When holes in bismuth diselenide in C2/m is calculated with r2SCAN + spin-orbit coupling (remark: The undoped crystal's own electrons and holes change the coefficient by 10 μV/K or more up to 10¹⁸ per cm³ at 600 K and up to 10¹⁹ at 900 K, and the second set's often at heavier doping and lower temperature too. Those values hang on the gap, and on giving electrons and holes the same relaxation time. r2SCAN usually makes a gap too narrow. HSE06 gives these bands a gap of 0.70 eV), the highest power factor over relaxation time (with a coefficient of at least 100 microvolt per K, 300 K) is 8.7 ×10¹⁰ W/(m K² s).

When holes in cubic boron arsenide in F-43m is calculated with HSE06 + spin-orbit coupling, the highest power factor over relaxation time (with a coefficient of at least 100 microvolt per K, 300 K) is 7.1 ×10¹⁰ W/(m K² s) and the highest power factor over relaxation time (with a coefficient of at least 100 microvolt per K, 600 K) is 29 ×10¹⁰ W/(m K² s).

When electrons in Cu3GaAl2Se6 in C2 is calculated with HSE06 + spin-orbit coupling, the highest power factor over relaxation time (300 K) is 1.6 ×10¹⁰ W/(m K² s), the highest power factor over relaxation time (600 K) is 4.2 ×10¹⁰ W/(m K² s) and the highest power factor over relaxation time (900 K) is 7.3 ×10¹⁰ W/(m K² s).

We ran r2SCAN + spin-orbit coupling on electrons in C6H3KN2O4 in Cc and found that its highest power factor over relaxation time (300 K) is 8.5 ×10¹⁰ W/(m K² s), its highest power factor over relaxation time (600 K) is 16 ×10¹⁰ W/(m K² s) and its highest power factor over relaxation time (900 K) is 20 ×10¹⁰ W/(m K² s).

We ran HSE06 + spin-orbit coupling on holes in LiBiPd2O4 in P4/nmm and found that its highest power factor over relaxation time (300 K) is 4.0 ×10¹⁰ W/(m K² s), its highest power factor over relaxation time (600 K) is 11 ×10¹⁰ W/(m K² s) and its highest power factor over relaxation time (900 K) is 19 ×10¹⁰ W/(m K² s).

When electrons in tetragonal silver tantalate is calculated with HSE06 + spin-orbit coupling, the highest power factor over relaxation time (300 K) is 22 ×10¹⁰ W/(m K² s), the highest power factor over relaxation time (600 K) is 56 ×10¹⁰ W/(m K² s) and the highest power factor over relaxation time (900 K) is 91 ×10¹⁰ W/(m K² s).

We ran r2SCAN + spin-orbit coupling on electrons in YSc3O6 in P21/m and found that its highest power factor over relaxation time (300 K) is 4.6 ×10¹⁰ W/(m K² s), its highest power factor over relaxation time (600 K) is 11 ×10¹⁰ W/(m K² s) and its highest power factor over relaxation time (900 K) is 17 ×10¹⁰ W/(m K² s).

When electrons in Sr2AlNbO6 in Fm-3m is calculated with HSE06 + spin-orbit coupling, the highest power factor over relaxation time (with a coefficient of at least 100 microvolt per K, 300 K) is 20 ×10¹⁰ W/(m K² s).

We ran r2SCAN + spin-orbit coupling on electrons in AlSmGe in I4_1md (remark: The undoped crystal's own electrons and holes change the coefficient by 10 μV/K or more up to 10²⁰ per cm³ at 300 K, up to 10²⁰ at 600 K and up to 10²¹ at 900 K, and the second set's often at heavier doping and lower temperature too. Those values, of which some even have their sign reversed, hang on the overlap, and on giving electrons and holes the same relaxation time. r2SCAN can close a real gap. In the DFT code and without spin-orbit coupling, HSE06 gives these bands no gap) and found that its highest power factor over relaxation time (300 K) is 36 ×10¹⁰ W/(m K² s), its highest power factor over relaxation time (600 K) is 89 ×10¹⁰ W/(m K² s) and its highest power factor over relaxation time (900 K) is 110 ×10¹⁰ W/(m K² s).

We ran HSE06 + spin-orbit coupling on electrons in celestine (strontium sulfate) and found that its highest power factor over relaxation time (300 K) is 2.9 ×10¹⁰ W/(m K² s), its highest power factor over relaxation time (600 K) is 7.9 ×10¹⁰ W/(m K² s) and its highest power factor over relaxation time (900 K) is 14 ×10¹⁰ W/(m K² s).

We ran r2SCAN + spin-orbit coupling on holes in rhombohedral bismuth telluride in R-3m (remark: The undoped crystal's own electrons and holes change the coefficient by 10 μV/K or more up to 10¹⁹ per cm³ at 300 K, up to 10²⁰ at 600 K and up to 10²⁰ at 900 K, and the second set's often at heavier doping and lower temperature too. Those values hang on the gap, and on giving electrons and holes the same relaxation time. r2SCAN usually makes a gap too narrow. HSE06 gives these bands a gap of 0.10 eV) and found that its highest power factor over relaxation time (with a coefficient of at least 100 microvolt per K, 600 K) is 30 ×10¹⁰ W/(m K² s).

When electrons in MoMg3O6 in R-3 is calculated with HSE06 + spin-orbit coupling, the highest power factor over relaxation time (300 K) is 19 ×10¹⁰ W/(m K² s), the highest power factor over relaxation time (600 K) is 24 ×10¹⁰ W/(m K² s) and the highest power factor over relaxation time (900 K) is 23 ×10¹⁰ W/(m K² s).

We ran HSE06 + spin-orbit coupling on electrons in SrP3 in C2/m and found that its highest power factor over relaxation time (with a coefficient of at least 100 microvolt per K, 300 K) is 1.8 ×10¹⁰ W/(m K² s) and its highest power factor over relaxation time (with a coefficient of at least 100 microvolt per K, 600 K) is 6.3 ×10¹⁰ W/(m K² s).

When electrons in SnHgCu2Se4 in Pmn2_1 is calculated with r2SCAN + spin-orbit coupling (remark: The undoped crystal's own electrons and holes change the coefficient by 10 μV/K or more up to 10¹⁸ per cm³ at 300 K, up to 10¹⁹ at 600 K and up to 10¹⁹ at 900 K, and the second set's often at heavier doping and lower temperature too. Those values hang on the gap, and on giving electrons and holes the same relaxation time. r2SCAN can close a real gap), the highest power factor over relaxation time (300 K) is 1.7 ×10¹⁰ W/(m K² s), the highest power factor over relaxation time (600 K) is 7.2 ×10¹⁰ W/(m K² s) and the highest power factor over relaxation time (900 K) is 15 ×10¹⁰ W/(m K² s).

When holes in HgCdTe2 in Cm is calculated with HSE06 + spin-orbit coupling, the highest power factor over relaxation time (300 K) is 4.9 ×10¹⁰ W/(m K² s), the highest power factor over relaxation time (600 K) is 14 ×10¹⁰ W/(m K² s) and the highest power factor over relaxation time (900 K) is 27 ×10¹⁰ W/(m K² s).

When electrons in sodium pentasulfide in Pnma is calculated with r2SCAN + spin-orbit coupling, the highest power factor over relaxation time (300 K) is 14 ×10¹⁰ W/(m K² s), the highest power factor over relaxation time (600 K) is 26 ×10¹⁰ W/(m K² s) and the highest power factor over relaxation time (900 K) is 30 ×10¹⁰ W/(m K² s).